First-principles data

Zn8Te3Se5 (Cm); GLLB-SC; average electron effective mass: 0.20 m_0